{"compound": "rhombohedral Ga5N2As2Sb", "space_group": "R3m, no. 160", "method": "PET-OMAD-S (machine-learned potential)", "lowest optical phonon at the zone centre (negative if imaginary) [cm⁻¹]": 35.85}
{"compound": "tetragonal CaCuOS", "space_group": "P4/nmm, no. 129", "method": "SevenNet-0 (machine-learned potential)", "lowest optical phonon at the zone centre (negative if imaginary) [cm⁻¹]": -168.0}
{"compound": "orthorhombic ordered LaPdAl0.5In0.5Ga2", "space_group": "Pmm2, no. 25", "method": "MACE-MPA-0 (machine-learned potential)", "lowest optical phonon at the zone centre (negative if imaginary) [cm⁻¹]": 48.90}
{"compound": "tetragonal Nd2MnReSn2", "space_group": "P-4m2, no. 115", "method": "PET-OMat-S (machine-learned potential)", "lowest optical phonon at the zone centre (negative if imaginary) [cm⁻¹]": 46.99}